PtS2 in P-3m1, -1.5% uniaxial strain along [11-20] by PBE+D3(BJ) -> lattice parameter a 3.577 Å, c-axis length 4.715 Å, calculated density 8.319 g/cm³, mean nearest-neighbor separation 2.385 Å, minimum distance from S to its nearest neighbors 2.385 Å, maximum first-shell bond length around sulfur 2.395 Å; vs lab value: unstrained PtS2 (CdI2 type (C6), P-3m1): a = 3.54, c = 5.02 Å; unstrained PtS2 (P-3m1): density = 7.85 g/cm³ (300 K)
Cu2InAlO4 in P-3m1, no. 164, uniaxially strained by -0.5% along [0001] by PBE -> lattice parameter a 3.116 Å, c-axis length 11.61 Å, calculated density 5.661 g/cm³, mean nearest-neighbor separation 1.915 Å, minimum distance from In to its nearest neighbors 2.154 Å, maximum first-shell bond length around indium 2.154 Å
chloromagnesite (MgCl2) by PBE+D3(BJ) -> lattice parameter a 3.617 Å, c-axis length 17.57 Å, calculated density 2.382 g/cm³, mean nearest-neighbor separation 2.501 Å, minimum distance from Cl to its nearest neighbors 2.501 Å, maximum first-shell bond length around chlorine 2.501 Å; vs lab value: a = 3.632, c = 17.795 Å (chloromagnesite, 298 K, X-ray diffraction), density = 2.3 g/cm³ (298 K)
Mn3Zn9B5 in P-62m, no. 189 by PBE -> lattice parameter a 8.233 Å, c-axis length 3.335 Å
LiYAgP2 in Pmmm, no. 47 by PBEsol -> lattice parameter a 3.852 Å, b 3.905 Å, c-axis length 5.563 Å, calculated density 5.272 g/cm³, mean nearest-neighbor separation 2.502 Å, minimum distance from P to its nearest neighbors 2.215 Å
HgSTe4 in Pmmn, no. 59 by r2SCAN -> lattice parameter a 6.104 Å, b 8.672 Å, c-axis length 7.498 Å, calculated density 6.217 g/cm³, mean nearest-neighbor separation 2.747 Å, minimum distance from Hg to its nearest neighbors 3.085 Å
Mn6Sn4C in P63/mmc, no. 194 by PBE -> lattice parameter a 5.394 Å, c-axis length 13.72 Å
GeSi3 in Cmcm, no. 63, uniaxially strained by +1.5% along [001] by r2SCAN -> lattice parameter a 7.760 Å, b 10.92 Å, c-axis length 3.942 Å, calculated density 3.120 g/cm³, mean nearest-neighbor separation 2.365 Å, minimum distance from Ge to its nearest neighbors 2.405 Å
In4GaAs2Sb3 in R3m, no. 160 by PBEsol -> lattice parameter a 4.430 Å, c-axis length 54.35 Å, calculated density 5.630 g/cm³, mean nearest-neighbor separation 2.674 Å
In2PSb in R3m, no. 160, P = 8 GPa by PBEsol -> lattice parameter a 4.193 Å, c-axis length 20.77 Å, calculated density 6.023 g/cm³, mean nearest-neighbor separation 2.520 Å, minimum distance from In to its nearest neighbors 2.455 Å, maximum first-shell bond length around indium 2.698 Å
PtPbCSn in P3m1, no. 156, P = 12 GPa by PBE -> lattice parameter a 3.426 Å, c-axis length 14.85 Å, calculated density 11.73 g/cm³, mean nearest-neighbor separation 2.311 Å, avg. 1NN shell distance (Pb site) 2.236 Å
Sn2GeSi in Pmm2, no. 25 by PBEsol -> lattice parameter a 4.230 Å, b 4.286 Å, c-axis length 6.086 Å, calculated density 5.090 g/cm³, mean nearest-neighbor separation 2.551 Å, minimum distance from Si to its nearest neighbors 2.484 Å
BaNi4Sn2 in I4/mcm, no. 140 by PBE -> lattice parameter a 8.051 Å, c-axis length 7.786 Å
Ge2SiC in Pmm2, at 9 GPa by PBEsol -> lattice parameter a 3.247 Å, b 3.707 Å, c-axis length 10.28 Å, calculated density 4.974 g/cm³, mean nearest-neighbor separation 2.112 Å, minimum distance from C to its nearest neighbors 1.877 Å
HfZr2NbO8 in P-4m2, no. 115, (001) plane strained biaxially by -1.5% by PBE -> lattice parameter a 3.546 Å, c-axis length 10.51 Å, calculated density 7.311 g/cm³, mean nearest-neighbor separation 2.050 Å, minimum distance from Zr to its nearest neighbors 2.060 Å, maximum first-shell bond length around zirconium 2.061 Å
Ga2AlAs3 in Cm, no. 8, 44% unlike-species pairs, Cm ordering by PBE -> lattice parameter a 21.09 Å, b 4.063 Å, c-axis length 7.031 Å, calculated density 4.573 g/cm³, mean nearest-neighbor separation 2.484 Å, β (conventional cell) 109.4 °
PdIr3GeSi in Pmma, at 9 GPa by PBE -> lattice parameter a 5.429 Å, b 3.878 Å, c-axis length 8.010 Å, calculated density 15.44 g/cm³, mean nearest-neighbor separation 2.477 Å, minimum distance from Ge to its nearest neighbors 2.449 Å
AlVO2Se2 in P-6m2, no. 187, P = 6 GPa by PBE+D3(BJ) -> lattice parameter a 2.732 Å, c-axis length 12.49 Å, calculated density 5.508 g/cm³, mean nearest-neighbor separation 2.340 Å, minimum distance from Al to its nearest neighbors 2.732 Å, maximum first-shell bond length around aluminum 2.967 Å
ScGe2NbO6 in Amm2, no. 38, (001) plane strained biaxially by -3% by PBE -> lattice parameter a 7.688 Å, b 5.706 Å, c-axis length 6.244 Å, calculated density 4.597 g/cm³, mean nearest-neighbor separation 1.926 Å, minimum distance from Nb to its nearest neighbors 1.822 Å
MgZn2O3 in P3m1, no. 156, P = 16 GPa by PBEsol -> lattice parameter a 3.130 Å, c-axis length 7.599 Å, calculated density 5.231 g/cm³, mean nearest-neighbor separation 1.908 Å
Ni5Cu3In4 in P3m1, no. 156 by PBEsol -> lattice parameter a 4.240 Å, c-axis length 10.57 Å, calculated density 9.520 g/cm³, mean nearest-neighbor separation 2.565 Å
HfTi3O8 in P2, no. 3 by PBE -> lattice parameter a 4.671 Å, b 5.630 Å, c-axis length 5.009 Å, calculated density 5.674 g/cm³, mean nearest-neighbor separation 1.905 Å, β (conventional cell) 90.72 °
Ti2ZrCN2 in I4/mmm, no. 139, (110) plane strained biaxially by -3% by r2SCAN -> lattice parameter a 3.126 Å, c-axis length 12.67 Å, calculated density 6.096 g/cm³, mean nearest-neighbor separation 2.058 Å, minimum distance from Zr to its nearest neighbors 2.160 Å, maximum first-shell bond length around zirconium 2.260 Å
Hf2GeSiO8 in I-4, no. 82 by PBEsol -> lattice parameter a 4.779 Å, c-axis length 10.40 Å, calculated density 8.185 g/cm³, mean nearest-neighbor separation 1.786 Å